crystal; space group; method; result
La₄CoCu₃; P4/mmm; r2SCAN; "nearest neighbours (La–Co) 3.10 Å; nearest neighbours (La–Cu) 3.15 Å"
Ba₂Ir₁₂Si₇; P6̄; r2SCAN; "nearest neighbours (Ir–Si) 2.28 Å; nearest neighbours (Ba–Si) 3.14 Å"
K3LiTe2; Ibam; r²SCAN+rVV10; "nearest neighbours (Li–Te) 2.91 Å; nearest neighbours (K–Te) 3.40 Å"
Fr₂H₂Po; C2/c; r²SCAN+rVV10; "nearest neighbours (H–H) 0.75 Å; nearest neighbours (Fr–H) 3.73 Å; nearest neighbours (Fr–Po) 3.93 Å"
PuSeF; P2₁/m; r2SCAN; "nearest neighbours (Pu–F) 2.40 Å; nearest neighbours (Pu–Se) 2.89 Å"
LaY6Se8; Fm-3m; r²SCAN+rVV10; "nearest neighbours (Y–Se) 2.87 Å; nearest neighbours (La–Se) 3.01 Å"
AcAg₂Zn₃; P6/mmm; r2SCAN; "nearest neighbours (Ag–Zn) 2.76 Å; nearest neighbours (Ac–Ag) 3.23 Å"
La₄YSn₃; I4/mcm; r2SCAN; "nearest neighbours (Y–Sn) 3.19 Å; nearest neighbours (Sn–Sn) 3.20 Å; nearest neighbours (La–Sn) 3.37 Å"
ZrPdAuIn; F4̄3m; r2SCAN; "nearest neighbours (Pd–In) 2.89 Å; nearest neighbours (Zr–Au) 2.89 Å; nearest neighbours (Zr–Pd) 2.89 Å"
Bi₂SbTe₃; P3̄m1; r²SCAN+rVV10; "nearest neighbours (Sb–Te) 3.01 Å; nearest neighbours (Bi–Bi) 3.03 Å; nearest neighbours (Bi–Te) 3.07 Å"
GdNi₂Si₂; I4/mmm; r2SCAN; "nearest neighbours (Ni–Si) 2.29 Å; nearest neighbours (Gd–Si) 3.06 Å"
Ba₅AgAu₂; I4/mcm; r2SCAN; "nearest neighbours (Au–Au) 3.13 Å; nearest neighbours (Ba–Au) 3.42 Å; nearest neighbours (Ba–Ag) 3.75 Å"
YAu₂Sb; I4/mmm; r2SCAN; "nearest neighbours (Au–Sb) 3.13 Å; nearest neighbours (Y–Au) 3.13 Å"
Fe₂(OH)₃Cl; P2₁/c; r²SCAN+U; "nearest neighbours (O–H) 0.97 Å; nearest neighbours (Fe–O) 2.04 Å; nearest neighbours (H–Cl) 2.29 Å"
Tutton salt Rb₂Cu(SO₄)₂·6H₂O; -; r²SCAN+U; "nearest neighbours (H–O) 0.98 Å; nearest neighbours (S–O) 1.47 Å; nearest neighbours (Cu–O) 1.95 Å; nearest neighbours (Rb–O) 2.93 Å"
RbCuRhCl6; C2; r²SCAN+rVV10; "nearest neighbours (Cu–Cl) 2.32 Å; nearest neighbours (Rh–Cl) 2.33 Å; nearest neighbours (Rb–Cl) 3.22 Å"
UFeGa5; P4/mmm; r2SCAN; "nearest neighbours (Fe–Ga) 2.49 Å; nearest neighbours (Ga–Ga) 2.62 Å; nearest neighbours (U–Ga) 2.99 Å"
YAgSe₂; P3̄m1; r2SCAN; "nearest neighbours (Y–Se) 2.87 Å; nearest neighbours (Ag–Se) 2.91 Å"
Na₂CoF₄; Pbam; r²SCAN+U; "nearest neighbours (Co–F) 2.00 Å; nearest neighbours (Na–F) 2.28 Å"
La2RuCu3; Cm; r2SCAN; "nearest neighbours (Cu–Cu) 2.46 Å; nearest neighbours (Ru–Cu) 2.52 Å; nearest neighbours (La–Ru) 2.85 Å; nearest neighbours (La–Cu) 2.98 Å"
Tl₂Sc₂PaS₆; C2/m; r²SCAN+rVV10; "nearest neighbours (Sc–S) 2.60 Å; nearest neighbours (Pa–S) 2.72 Å; nearest neighbours (Tl–S) 3.16 Å"
Cs₂SnNb₆Cl₁₈; R3̄; r²SCAN+rVV10; "nearest neighbours (Nb–Cl) 2.46 Å; nearest neighbours (Sn–Cl) 2.83 Å; nearest neighbours (Cs–Cl) 3.47 Å"
Ba₃GaS₄Cl; Pnma; r²SCAN+rVV10; "nearest neighbours (Ga–S) 2.23 Å; nearest neighbours (Ba–S) 3.03 Å; nearest neighbours (Ba–Cl) 3.14 Å"
PoAt₂Br₆; C2/c; r²SCAN+rVV10; "nearest neighbours (Po–Br) 2.61 Å; nearest neighbours (At–Br) 2.77 Å"